Simulation summary

NaLi2Zr3Rh3Sn3 (Imm2) / SG4 / enthalpy of mixing ΔH_mix from the F-43m end members LiZrRhSn and NaZrRhSn 5.200 meV atom⁻¹